Computed values

intermediate in the aqueous cleavage of the Si-C bond of Si(OH)3-CH2OH (a cluster model of a low-k film, as made or after a plasma) by F⁻, 3 further explicit waters, etchant at 1 mol/L, associative path; at this point: adduct / ωB97M-V/SMD//B3LYP-D4 / WBI of the Si–C bond to the leaving group: 0.71 / q_IAO(central Si): 1.81 e / leaving C atom charge (IAO): -0.48 e / Wiberg bond index (WBI) for the new Si-F bond: 0.44
gaseous RuCpCl⁻, doublet, anion of: chloro(cyclopentadienyl)ruthenium / ωB97M-V//ωB97X-D3(BJ) (remark: a ground state's spin is unsure) / electronic energy of the S = 3/2 state relative to the S = 1/2 state: 0.11 eV
Si on Hf's site in a stack of monoclinic HfO2(010) between TiN(001) electrodes with 7.5 more O per nm², 3.4 Å from the electrode's outer plane at interface 1, in the monoclinic HfO2, at a site bonded to 7 O, 9.4×10¹³ per cm² / HSE06 (remark: one site in one model; the defect moves or rebonds away from this site) / Bader electron transfer from the defect to the electrode: 0.01 / charge state of the Si atom by Bader charge partitioning: 3.30 e
NiAl (space group Pm-3m, cubic), random distribution of nickel vacancies, c = 2.8/100 per lattice site, or 6% relative to Ni sites only / PBEsol / minimum Ni–Ni nearest-neighbor distance: 2.76 Å / smallest separation between any nickel atom and its nearest aluminum neighbour: 2.43 Å / minimum Al–Al nearest-neighbor distance: 2.70 Å
ion-pair process e⁻ + TiCl3(NC4H8)(g) → TiCl3⁻(g) + NC4H8⁺(g, rearranged) + e⁻, ligand: pyrrolidino / B2GP-PLYP-D3(BJ)//ωB97X-D3(BJ) (remark: not checked against measurements) / 0 K thermochemical threshold energy: 6.61 eV
initially bare Si0.5Ge0.5(100), with buckled dimers (p(2×2)), after adsorbing 13.1 Br per nm², removal of one surface atom as GeBr4(g), simulation cell with a 1.23 nm² cross-section parallel to the surface / r2SCAN+rVV10 (remark: not checked against measurements; a rebuilt layer, which a real surface needn't reach; an upper bound; one random arrangement of the alloy) / energy required for removal at the least strongly held site found, any ligands being taken from the surface: 1.88 eV
amorphous indium gallium zinc oxide with an atomic ratio of In:Ga:Zn = 2:1:3, In atom (bonded to 6 O; 3.00 Å from the defect) at interstitial H (charge +1; as a hydroxyl; nearest metals Zn at 2.5 Å, Zn at 2.5 Å, In at 2.7 Å, Zn at 2.7 Å and In at 3.0 Å) / r²SCAN (remark: not checked against measurements; a learned potential made the glass; without the cell's charged background, about 0.2 eV higher per unit of positive charge; with the core hole its sign may differ) / initial-state In 1s core-level binding energy shift relative to the In average in the defect-free film: 0.35 eV / In 1s BE shift (initial state only, same atom, defective minus pristine): -0.08 eV
Ni(CH2CHCH2)Cp adsorbed on Ni/Si-terminated NiSi(111) / r2SCAN+rVV10//rev-vdW-DF2 (remark: the same calculation in rev-vdW-DF2 missed its lab check) / formation energy (against Ni(CH2CHCH2)Cp(g)): -2.15 eV / formation energy with Ni(s), CH4(g) and H2(g) as reference states: 8.76 eV
rutile TiO2, substitutional F impurity at the O site, charge 0, spin 1/2, about Cs symmetry, nucleus: O with 3 Ti at 1.88 to 1.98 Å, 1.98 Å from the atom with the most spin / HSE06 (remark: the sign means little, as η is near 1) / oxygen-17 quadrupole coupling constant (QCC): 1.22 MHz / EFG asymmetry (V_xx − V_yy)/V_zz: 0.91
bare Mo(110), ordered monolayer of the carboxylic acid C13H10O2 (R-COOH → RCOO* + ½ H2, R = biphenyl-4-yl), 4.77 molecules per nm², 2 per cell / optB88-vdW on rev-vdW-DF2 geometries (remark: not checked against measurements; noisy by about 0.05 eV) / bare-substrate work function: 4.85 eV
Si(100)-(2×1), with one H on each dimer atom, reaction Si-H* + PH2(tBu) → Si-PH(tBu)* + H2 (PH2(tBu) = (tert-butyl)phosphine), 1.18 nm² cell, gas at 10 Pa / transition-state theory on HSE06-D3(BJ)//r2SCAN+rVV10 (remark: r2SCAN+rVV10 missed its lab check on sticking probabilities; with estimated vibrations) / log k (base 10, k in s⁻¹) for the surface reaction from the adsorbed state at 250 °C: -5.1
amorphous indium gallium zinc oxide with an atomic ratio of In:Ga:Zn = 1:1:2, Zn atom (bonded to 4 O; 2.53 Å from the defect) at interstitial H (charge -1; as a hydroxyl; nearest metals Ga at 2.3 Å, Zn at 2.4 Å, Zn at 2.5 Å, Zn at 2.5 Å and In at 3.1 Å) / r²SCAN (remark: such values missed their lab check; a learned potential made the glass; it may ionize in a larger cell; metals trap two of the electrons, and in HSE06 such forms are almost never as stable as charge +1; the sign means little, as η is near 1) / ⁶⁷Zn quadrupole coupling C_Q (eQV_zz/h): 35.2 MHz / electric-field-gradient (EFG) asymmetry η: 0.95
N-covered Cu(111) at a coverage of 1.5 N atoms/nm², starting from the clean surface, reaction N(g) → N(surface), simulation cell with a 0.66 nm² cross-section parallel to the surface / RPBE//r2SCAN+rVV10 (remark: r2SCAN+rVV10 missed its lab check) / mean reaction energy between zero coverage and this coverage: -3.18 eV
gaseous TaF3(NH2), name: amidotrifluorotantalum / PBE0-D3(BJ)//ωB97X-D3(BJ) (remark: not checked against measurements) / ionization energy without geometry relaxation: 7.94 eV / adiabatic ionization energy: 6.75 eV / vertical electron affinity: 0.32 eV / adiabatic electron affinity (AEA): 1.24 eV / anion VDE: 1.73 eV
amorphous indium gallium zinc oxide with an atomic ratio of In:Ga:Zn = 4:2:3, O atom (bonded to 2 In, 1 Ga and 1 Zn; 2.50 Å from the defect) at an O vacancy holding one H (charge -1; as H on metal; the missing O was bonded to 3 In and 1 Zn; nearest metals In at 2.2 Å, In at 2.2 Å, Zn at 2.3 Å, In at 2.3 Å and Ga at 3.2 Å) / r²SCAN (remark: such values missed their lab check; a learned potential made the glass; it may ionize in a larger cell; metals trap two of the electrons, and in HSE06 such forms are almost never as stable as charge +1) / ¹⁷O QCC (C_Q): -2.51 MHz / electric-field-gradient (EFG) asymmetry η: 0.86
elementary step NH3* + O* ⟶ NH2* + OH* on O-precovered Ru(10-15) at 8.9 O per nm², 1.35 nm² of surface per periodic cell / rev-vdW-DF2 (remark: this method missed its lab check on clean surfaces' barriers; the layer rearranges into a higher form than its reference, and a lower one may exist; the search may have missed a lower arrangement of the layer) / E_act vs. separately adsorbed reactants: 1.16 eV / reverse activation barrier from the separately adsorbed products: 1.21 eV / change in transition-state energy from the clean surface, with both energies relative to the gas: 1.27 eV